First-principles data

Within DFT-r2SCAN, Ca1 O6 Sr2 W1 (space group No. 12) is found to have an average distance d_avg from Sr to the 12 nearest atoms of 2.930 Å.